{"compound": "diamond cubic Si", "space_group": "Fd-3m", "system": "Te on Si's site, charge +1, spin 1/2, about Td symmetry, nucleus: Si with 4 Si at 2.35 to 2.36 Å, 5.76 Å from the atom with the most spin, mean of 12 alike", "method": "HSE06", "remark": "probably depends on the cell's size; sensitive to the k-mesh", "N↑ − N↓ in the atom's Voronoi cell [electrons]": 0.005, "s-projected spin magnetization within the atom's PAW sphere [electrons]": 0.002, "net p-electron spin within the atom's projector augmented-wave sphere [electrons]": 0.001}
{"compound": "4H-carborundum", "system": "(H_{i}–V_{Si}) defect complex, 4H polytype, charge -1, spin 1, on the hexagonal site of Si, about C3v symmetry, nucleus: Si with 4 C at 1.83 to 1.91 Å, 1.83 Å from the atom with the most spin, mean of 6 alike", "method": "HSE06", "N↑ − N↓ in the atom's Voronoi cell [electrons]": 0.009, "s-projected spin magnetization within the atom's PAW sphere [electrons]": -0.003, "net p-electron spin within the atom's projector augmented-wave sphere [electrons]": -0.004, "d-orbital spin population in the atom's PAW sphere [electrons]": 0.009}